DFT results

Calculations on the etch step (*O)3SiF + HF(g) + NH3(g) → (*O)2SiF2 + *OH + NH3(g) (HF breaking the Si-O back bond, with NH3 as the proton's relay) on α-cristobalite SiO2(101) with 4.9 NH2 per nm² (1.63 nm² cell) with RPBE//r²SCAN+rVV10 (remark: r2SCAN+rVV10 missed its lab check on barriers; the surface is metastable, as it has a lower form) yield an activation energy Ea with respect to the adsorbed reactant state of 1.19 eV, an ETS (relative to separated reactants) of 0.62 eV and an energy barrier for the reverse reaction, starting from an intermediate of 0.10 eV.

With rev-vdW-DF2//r²SCAN+rVV10, we obtain for the reaction H2(g) + F* → H* + HF(g) (exchange with a surface group; the two bonds swap partners) at a surface Ge atom on F-covered Ge(001)-2×1 (2.56 nm² cell) (remark: not checked against measurements) an energy barrier measured from the adsorbed state of 1.41 eV, a TS energy vs. separated reactants of 1.35 eV, a backward barrier from the adsorbed products of 1.66 eV and an overall reaction barrier, maximum energy rise from any state to a subsequent state, including product desorption of 1.41 eV.